Simulation summary

[DFT-HSE06] VS2 (vanadium disulfide), 2D form, +2.4% biaxial strain in its plane (remark: doubtful): magnetization M = 0.33 Bohr magnetons per atom
[MS2] MnCoF4 (Cmmm), +1.6% uniaxial strain along [100]: magnetization M = 0.33 Bohr magnetons per atom
[DFT-r2SCAN] Fe5PtNi4 (P4/mmm), +5.4% shear strain between [100] and [001]: magnetization M = 1.75 Bohr magnetons per atom
[DFT-PBEsol] FeB-type manganese monoboride: magnetization M = 0.93 Bohr magnetons per atom [observed: saturation moment per atom = 0.96 μB (0 K)]
[DFT-PBEsol] Co2Ag3 (R-3m): magnetization M = 0.69 Bohr magnetons per atom
[DFT-r2SCAN] Fe4P (#221): magnetization M = 2.16 Bohr magnetons per atom
[DFT-PBEsol] CoNiAl (P3m1), -1.5% biaxial strain in the (10-10) plane: magnetization M = 0.32 Bohr magnetons per atom
[DFT-PBEsol] EuGeN2 (P3m1), +2% biaxial strain in the (0001) plane: magnetization M = 1.67 Bohr magnetons per atom
[DFT (LDA)] NbMo2ReS8 (#187): magnetization M = 0.00 Bohr magnetons per atom
[DFT-PBE] Co3CuGa (#198): magnetization M = 0.80 Bohr magnetons per atom
[DFT-r2SCAN] Cd2Fe2OF6 (#227): magnetization M = 0.00 Bohr magnetons per atom
[DFT-PBEsol] Co2NiCu (R3m), +0.8% biaxial strain in the (10-10) plane: magnetization M = 0.91 Bohr magnetons per atom
[DFT-PBEsol] Fe4PtNi3 (#12): magnetization M = 1.65 Bohr magnetons per atom
[PBE+U] Lu2Mn2BiO7 (Cmc21): magnetization M = 0.00 Bohr magnetons per atom
[DFT-r2SCAN] Ag2MnCrF7 (Imma): magnetization M = 0.73 Bohr magnetons per atom
[AM05] SrYCoO4 (Cmcm), Amm2 order with 78% unlike pairs: magnetization M = 0.13 Bohr magnetons per atom
[DFT-PBE] Ni21Al2B6 (Fm-3m): magnetization M = 0.00 Bohr magnetons per atom
[PBEsol+U] CaY2CrO6 (#148): magnetization M = 0.20 Bohr magnetons per atom
[PBE+U] Eu4IrTl (#216): magnetization M = 4.84 Bohr magnetons per atom
[DFT-PBE] Li3CrGe2 (#15): magnetization M = 0.00 Bohr magnetons per atom
[DFT-HSE06] rocksalt europium monoxide, +1% uniaxial strain along [111]: magnetization M = 3.50 Bohr magnetons per atom [observed: unstrained EuO (NaCl type, Fm-3m): saturation moment per atom = 3.4 μB (0 K)]
[PBE+D3(BJ)] Cu2CdSnO4 (P-3m1), at 5 GPa: magnetization M = 0.08 Bohr magnetons per atom
[PBE+U] RbNaFeO2 (#15): magnetization M = 0.00 Bohr magnetons per atom
[PBE+U] TlMnF4 (#215): magnetization M = 0.00 Bohr magnetons per atom
[DFT-PBEsol] hexagonal gadolinium oxide, -3% uniaxial strain along [1-100]: magnetization M = 2.80 Bohr magnetons per atom
[DFT-PBEsol] TbAg2Ga (#225), -2.4% uniaxial strain along [001], other dimensions held: magnetization M = 1.49 Bohr magnetons per atom
[DFT-PBE] Fe6CoPt (P4/mmm), +1% biaxial strain in the (001) plane, other dimensions held: magnetization M = 2.28 Bohr magnetons per atom
[DFT (LDA)] PtNiCu3 (#160), +1% biaxial strain in the (0001) plane: magnetization M = 0.07 Bohr magnetons per atom
[DFT-PBEsol] V2CN (#164), -1% uniaxial strain along [0001]: magnetization M = 0.12 Bohr magnetons per atom
[DFT-PBEsol] SrGeCrNbO6 (F-43m), on the lattice of SrSnCrNbO6: magnetization M = 0.30 Bohr magnetons per atom
[WC] Ba2HfRuO6 (#123), +1.6% biaxial strain in the (001) plane (remark: not the ground state): magnetization M = 0.19 Bohr magnetons per atom
[DFT-r2SCAN] CoRu2Cu (#187): magnetization M = 0.38 Bohr magnetons per atom